DFT results

triclinic Br8 Ge2 Sn1 Tl1 (P-1) by r²SCAN+rVV10 => volume per atom 33.2 Å^3/atom
orthorhombic B3 Be1 W4 (Pmm2) by r2SCAN => volume per atom 10.6 Å^3/atom
monoclinic Np2 S6 Tl3 U1 (C2/m) by r²SCAN+rVV10 => net magnetization 0.39 T
Ir3Au2In8 (Cmmm) by r2SCAN => ε2 at 3 eV excluding the intraband (Drude) term 13, ε2 at 5 eV excluding the intraband (Drude) term 7.7
Y5ZrPt6 (Immm) by r2SCAN => CIE L* 75, CIELAB a* (+ red, − green) -2, yellowness (b*) 15, C*ab 15
cubic Ag1 Ce1 Fr2 I6 (Fm-3m) by r²SCAN+U => energy above the hull (EAH) 9 meV per atom, density 5.17 g/cm^3
Y2VMoSi2C (Cm) by r2SCAN => enthalpy of formation -0.70 eV per atom
orthorhombic P4 Rh4 Zr3 (Immm) by r2SCAN => volume per atom 15.1 Å^3/atom
hexagonal Au1 N3 Zr4 (P6_3/mmc) by r2SCAN => real part of the dielectric constant at a wavelength of 633 nm -6.7, optical dielectric constant (imaginary part, 633 nm) 14
monoclinic S4 Sb1 V1 (C2/m), 121Sb Mössbauer spectroscopy by r²SCAN+rVV10 => isomer shift (IS) at the Sb site relative to InSb 0.52 mm/s, e²qQ for Sb 1.48 mm/s, principal EFG component Vzz at the Sb site -3.37 ×10²¹ V/m², EFG asymmetry parameter η at the Sb site 0.61
hexagonal Cu1 Lu1 O2 (P6_3/mmc) by r²SCAN shifted to the HSE06 gap => n(E ⊥ c) at 589 nm 2.22, refractive index along the c axis at 589 nm 2.03
hexagonal Sn5 Ti6 (P6_3/mmc) by r2SCAN => enthalpy of formation -0.40 eV per atom